DFT results

| Crystal | System | Method | Remark | Activation energy for defect diffusion (charge +2, 100–400 °C) [eV] | log D_0 (base 10, D_0 in cm²/s) from the Arrhenius relation D = D_0 exp(-E_a/kT), q = +2, 100 to 400 °C |
|---|---|---|---|---|---|
| an O vacancy in amorphous InGaZnO4 of low density (4.75 g/cm³) | 168-atom sample no. 2 | HISS + transition-state theory with r²SCAN prefactors | a learned potential made the glass; not checked against measurements | 2.09 | 0.0 |